| crystal | symmetry | system | theory | remark | result |
|---|---|---|---|---|---|
| the gas-phase protolysis Rh(CH2CHCH2)3 + CH3CH(CH3)OH → Rh(CH3CH(CH3)O)(CH2CHCH2)2 + CH3CHCH2 | - | - | PBE0-D3(BJ)//ωB97X-D3(BJ) | the same calculation in ωB97M-V missed its lab check on transition metals' reaction enthalpies | 298 K reaction enthalpy 64.0 kJ mol⁻¹ |
| RhO(CH2CHCH2)* on Rh(211) | - | - | rev-vdW-DF2 | - | rhodium–carbon bond length in the adsorbate 2.36 Å; rhodium–oxygen bond length in the adsorbate 1.98 Å |
| tBuNH2 adsorbed on bare NiAl(110) | - | intact molecule, surface coverage 1.08 nm^-2 | r²SCAN+rVV10 | - | length of the shortest adsorbate-to-surface N-Al bond 2.10 Å; maximum change in C–N bond length upon adsorption 0.033 Å; largest C-C bond length change upon adsorption -0.012 Å |
| the reaction Al(CH3)* → Al* + CH3* on W(110) | - | - | optB88-vdW//rev-vdW-DF2 | the same calculation in rev-vdW-DF2 missed its lab check; no saddle, as the path falls straight to the products | top of the proposed energy profile, referenced to the adsorbed reactant 0.73 eV |
| fully strained (unrelaxed in-plane) epitaxial Os layer on Pt(110) | - | - | r²SCAN+rVV10 | this method missed its lab check on wetting; the program warned about an electronic state; the slab's magnetism may be an artefact | layer 2 addition energy per atom, relative to the equilibrium bulk metal 0.09 eV; layer 3 addition energy per atom, relative to the equilibrium bulk metal 0.24 eV |
| α-Al2O3 | R-3c | C(O)-V(O), lowest-energy configuration for each charge state | r2SCAN | its two charges lie on unlike sites or axes; not checked against measurements | (+/2+) CTL above the VBM 1.93 eV; shift per unit pressure of the (+2/+1) defect level measured from the valence band edge, ET − EV 19 meV/GPa; pressure coefficient of EC − ε(+2/+1) 31 meV/GPa |
| diamond cubic Si | Fd-3m | C(Si)-Sn(Si), charge 0, C3v symmetry, local vibrational mode: the highest of 2, 2-fold degenerate | RPBE at r²SCAN's lattice | - | harmonic vibrational frequency (64-site supercell, single k-point) 629 1/cm |
| a shorted capacitor of polar (Pca21) Hf0.5Zr0.5O2 (111) between Ru(0001) electrodes | - | 6 cation planes thick, ordered alloy, hcp Ru strained to fit the film, abrupt single-domain model, polarization counted from cubic fluorite, with 1 O removed for each outermost cation at its top interface, polarized away from the top interface, planes counted from the interface that the polarization points away from | r²SCAN+rVV10 | not checked against measurements | Fermi-level density of states of cation layer 1 0.23 per eV per cation; Fermi-level density of states of cation layer 2 0.0093 per eV per cation; Fermi-level density of states of cation layer 3 0.00045 per eV per cation; Fermi-level density of states of cation layer 4 0.00042 per eV per cation; Fermi-level density of states of cation layer 5 0.0073 per eV per cation; Fermi-level density of states of cation layer 6 0.15 per eV per cation |